Simulation summary

YMo6Se4S4 (P1); DFT (r2SCAN); electric field gradient V_zz at Y -9.29 ×10²¹ V/m²; EFG asymmetry parameter η at the Y site 0.32
ZrCu4 (I4/m); DFT (r2SCAN); electric field gradient V_zz at Zr -6.66 ×10²¹ V/m²; EFG asymmetry parameter η at the Zr site 0.00; Zr quadrupolar coupling constant C_Q (absolute value) 28.4 MHz; highest nuclear quadrupole resonance frequency of zirconium 8.51 MHz; electric field gradient V_zz at Cu -2.07 ×10²¹ V/m²; EFG asymmetry parameter η at the Cu site 0.47
Ti3W(PO4)6 (R3); DFT (r2SCAN); electric field gradient V_zz at W 2.50 ×10²¹ V/m²; EFG asymmetry parameter η at the W site 0.00
Pd14AuAl (Amm2); DFT (r2SCAN); electric field gradient V_zz at Al -0.73 ×10²¹ V/m²; EFG asymmetry parameter η at the Al site 0.96; Al quadrupolar coupling constant C_Q (absolute value) 2.58 MHz; highest nuclear quadrupole resonance frequency of aluminum 0.688 MHz